First-principles data

With r²SCAN, we obtain for a-Ti0.51Ba0.49O1.51 (remark: a learned potential made the glass) a low-frequency dielectric constant of 16.4.
With r²SCAN, we obtain for a-In0.73Si0.12Ga0.1Hf0.05O1.585 (remark: a learned potential made the glass) a low-frequency dielectric constant of 14.4.
With r²SCAN+rVV10, we obtain for amorphous Y51Zr49 oxide (remark: a learned potential made the glass) a density of 5.301 g/cm3, a Young's modulus of 127 GPa, a mean number of nearest neighbours around a cation of 6.35, a mean bond distance of 2.214 Å and a per-atom formation energy of -3.76 eV per atom.
With r²SCAN+rVV10, we obtain for a-Ge5S7Se45Si43 (remark: a learned potential made the glass) a density of 3.247 g/cm3, a Young's modulus of 27.7 GPa, an average coordination number of 2.96, a mean bond distance of 2.318 Å and a per-atom formation energy of -0.264 eV per atom.